Calculated properties

solid Zr(C6H10NO)2(NEt2)2 (C6H10NO has SMILES CN=C(C)C=C(C)[O-]), crystal of discrete molecules packed in C2/c, 2 f.u. in the primitive cell | rev-vdW-DF2 (remark: this method missed its lab check on differences between like compounds; this functional's sublimation energies depend on the pseudopotentials) | sublimation enthalpy at 298 K: 131.1 kJ/mol
monolayer GaS on a polar monolayer of α-In2Se3-type Ga2Te3, 2×2 on √3×√3 cells, rotated by 30°, the polar layer strained to fit, the polar layer's dipole towards GaS, which lies on its fourfold side | rev-vdW-DF2 (remark: not checked against measurements; sensitive to the choice of valence shells) | interlayer binding energy: 12.64 meV/Å² | interlayer spacing between the facing atomic planes: 3.590 Å
decomposition of surface-bound BH3 to surface-bound BH2 and H on Mo(110) with 4.5 coadsorbed N(CH3)2 per nm², lateral cell area: 1.12 nm² | RPBE//rev-vdW-DF2 (remark: the layer rearranges into a higher form than its reference, and a lower one may exist; any barrier to entering the layer is left out) | energy of the transition state relative to the gas-phase reactant: -1.31 eV
a-Si:H (10% H, H12Si108 cell), reaction Si-H + CH3OH → Si-OCH3 + H2 of one molecule with one Si-H bond, one 1.49 Å Si–H bond chosen for a low-energy product, attacked Si bonded to 1 H and 3 Si, leaving H bonded to 1 Si | r²SCAN on r²SCAN+rVV10 geometries (remark: the same calculation in r2SCAN+rVV10 missed its lab check on reaction energies; a learned potential made the glass; some cells of the glass have a lower form) | reaction energy (from the free gas and the empty glass, with the by-product removed to the gas, negative if favourable): -0.52 eV
step SiH3Cl* → SiH3* + Cl* on Si-precovered CsCl-type RuSi(110) (Ru/Si termination, 14.4 Si nm⁻²), lateral cell area: 0.97 nm² | harmonic transition-state theory on optB88-vdW//rev-vdW-DF2 (remark: the same calculation in rev-vdW-DF2 missed its lab check on clean surfaces' barriers) | log10 of the forward rate constant in s⁻¹ (200 °C): 2.5 | log10 of the forward rate constant in s⁻¹ (300 °C): 4.2 | log10 of the forward rate constant in s⁻¹ (400 °C): 5.3 | log10 of the reaction probability per collision from the gas (300 °C): -7.7
monolayer of MoS2 with S replaced by O at 2.9 per nm², recoil ejection of MoO from the surface, 19.29 eV recoil along the outward surface normal applied to MoO as a unit, bridging ligands included, 4 Mo-S, 1 Mo-O and 2 O-Mo surface bonds, Mo 1.66 Å beneath the topmost atom, 1.40 nm² supercell, T = 0 K, single MD trajectory, fragment taken as the kicked atoms with any ligands carried along, less any that detached | r²SCAN molecular dynamics | magnetic moment within the departing fragment's atomic spheres (at 95.3 fs): 1.63 μB | magnetic moment within the departing fragment's atomic spheres (at 118.99 fs): 1.28 μB | magnetic moment within the departing fragment's atomic spheres (at 144.76 fs): 1.36 μB | magnetic moment within the departing fragment's atomic spheres (at 183.36 fs): 1.20 μB | magnetic moment within the departing fragment's atomic spheres (at 220.67 fs): 1.35 μB
4H-SiC, Ga_Si–Ga_Si complex, 4H polytype, charge 0, on the Si site with 4 C at 1.89 to 1.90 Å, atom: C with 3 Si at 1.85 to 1.86 Å and 1 Ga at 1.98 Å, 2.0 Å from the defect | PBEsol ΔSCF on r²SCAN geometries (remark: such values missed their lab check; the ground state's spin is unsure; less sure, as charge may have moved towards the hole) | core-level C 1s binding-energy shift (relative to the same site in the perfect crystal): -0.46 eV | core-level C 1s binding-energy shift (relative to the mean over C's sites in the perfect crystal): -0.49 eV
dissociation of adsorbed SiH3CH3 into SiH2CH3* and H* on Si-terminated Mo5Si3(110) | RPBE//rev-vdW-DF2 (remark: the barrier may be too low, as DFT didn't follow the whole path; it probably has a faster way to split) | activation barrier from the adsorbed reactant: 0.02 eV | energy of the transition state relative to the gas-phase reactant: -0.47 eV
In-Ga-Zn oxide (amorphous, 10:1:1 metal atomic ratio), O atom (bonded to 3 In and 1 Ga; 2.72 Å from the defect) at an O vacancy holding one H (charge +1; as H on metal; the missing O was bonded to 3 In and 1 Ga; nearest metals Ga at 1.8 Å, In at 2.2 Å, In at 2.5 Å, In at 2.8 Å and In at 3.6 Å) | LAK on r²SCAN geometries (remark: such values missed their lab check; a learned potential made the glass; the structure isn't a minimum in HSE06) | quadrupole coupling C_Q of ¹⁷O: -2.41 MHz
alpha-Al2O3, N_O–Hf_Al complex, charge -1, spin 1/2, about C1 symmetry, nucleus: Hf with 1 N at 2.05 Å and 5 O at 2.06 to 2.21 Å, part of the defect and with the most spin | HSE06 (remark: hardly checked against measurements for such a metal; the orbital term is left out, and may be large; the isotropic part lacks core polarization) | isotropic ¹⁷⁷Hf hyperfine coupling a: -66.2 MHz | axial ¹⁷⁷Hf hyperfine coupling b (A∥ = a + 2b): -19.3 MHz
low-cristobalite SiO2 (101) facet carrying trimethylsilyloxy groups at 2.4/nm² and OH at 2.4/nm², surface C atom (bonded to 3 H, and to N of the adsorbate; 1.0 Å below the adsorbate-free surface's top heavy atom) beside reacted NH (turned into CH4N (with CH3 from the slab, on Si)), adsorption density 0.61 nm⁻² | r²SCAN+rVV10 (remark: one of several forms of this termination; other products may be lower) | shortest bond length C-H: 1.09 Å | longest bond length C-H: 1.10 Å | bond length C-N (to the adsorbate): 1.47 Å
cubic BN [F-43m, cubic], H_i–V_B complex, charge 0, spin 1, about C3v symmetry, nucleus: B with 4 N at 1.53 to 1.58 Å, 1.53 Å from the atom with the most spin, mean of 6 alike | HSE06 | quadrupole coupling eQVzz/h of ¹¹B: -0.31 MHz | field-gradient asymmetry η: 0.81 | net spin on the atom (in its Voronoi cell): -0.002 electrons | net s spin on the atom (in its PAW sphere): -0.003 electrons | net p spin on the atom (in its PAW sphere): -0.007 electrons